First-principles data

Co4FeRe3 [No. 139] was studied in DFT-PBEsol, where its bulk modulus equals 316 GPa.
Within MACE-MPA-0 (machine-learned potential), Pb2Ag2LaCa [No. 164] is found to have a bulk modulus of 39 GPa.
Cu2Pt5Zr [No. 139] was studied in SevenNet-l3i5 (machine-learned potential), where its bulk modulus equals 198 GPa.
Within DFT-PBEsol, GeSi4 [No. 141] is found to have a bulk modulus of 89 GPa.
Within MEAM (force field), CoFe4Mn3 [No. 10] is found to have a bulk modulus of 167 GPa.
ZnHgCd4Se6 [No. 156] was studied in DFT-r2SCAN, where its bulk modulus equals 53 GPa.
Within MACE-MPA-0 (machine-learned potential), NiPtFe3Cr [No. 6] is found to have a bulk modulus of 155 GPa.
Within DFT-r2SCAN, InAlPBi [No. 156] is found to have a bulk modulus of 51 GPa.
VAu [P4/mmm] was studied in DFT-PBEsol, where its bulk modulus equals 202 GPa.
GaZn2Ca [No. 166] (lattice fixed to that of CaCu2Ga) was studied in DFT-HSE06, where its bulk modulus equals 62 GPa.
Within SevenNet-0 (machine-learned potential), AlZn7Sr2 [No. 115] is found to have a bulk modulus of 46 GPa.
Within DFT-r2SCAN, Sc2Sb4O8BrCl [No. 139] is found to have a bulk modulus of 89 GPa.